{"compound": "Al3Zr5", "space_group": "I4/mcm, tetragonal", "system": "(101) surface plane", "method": "r2SCAN", "surface energy [J/m2]": 1.8}
{"compound": "Ga2Li2TeS3", "space_group": "C2, monoclinic", "method": "r2SCAN+rVV10", "calculated band gap [eV]": 3.0}
{"compound": "CeCrB2O6", "space_group": "R-3, rhombohedral", "method": "r2SCAN+U", "bulk modulus [GPa]": 162}
{"compound": "Y5Ir2Te2", "space_group": "Cmce", "system": "(100) surface", "method": "r2SCAN+rVV10", "work function [eV]": 3.9}
{"compound": "NaNbO3", "space_group": "R3c", "method": "HSEsol", "calculated band gap [eV]": 4.2, "measured": "NaNbO3 (Pbcm): band gap 3.48 eV"}
{"compound": "GaPdZr4", "space_group": "I422, tetragonal", "system": "(111) surface plane", "method": "r2SCAN", "work function [eV]": 3.9}
{"compound": "Ti6GaSi", "space_group": "P-6m2", "system": "(0001) surface", "method": "RPBE", "adsorption energy of whole N2 in RPBE [eV]": -1.95}
{"compound": "Ba2ZnAs2", "space_group": "Ibam", "method": "HSE06 with spin-orbit coupling where it matters, averaged at 300 K, over all directions", "mean hole mass in HSE06 [mₑ]": 0.68}
{"compound": "FeSbSe", "space_group": "P21/c, monoclinic", "method": "r2SCAN", "electronic permittivity by r2SCAN": 23.35}
{"compound": "Ti2Sc2O7", "space_group": "C2/m, monoclinic", "method": "the study of doping limits (r2SCAN, against HSE06's band edges)", "n-type doping limit below the conduction-band bottom [eV]": 0.30, "p-type doping limit above the valence-band top [eV]": 2.16}
{"compound": "NiLiSbO4", "space_group": "P4122, tetragonal", "system": "neutral V_O center, μ_O at the O-rich limit", "method": "r2SCAN+U", "formation energy [eV]": 3.7}
{"compound": "Ruddlesden-Popper Ba2ZrO4", "space_group": "I4/mmm", "method": "Slack's formula on r2SCAN+rVV10's elastic constants", "lattice thermal conductivity at 300 K by Slack's formula [W/(m K)]": 10.5}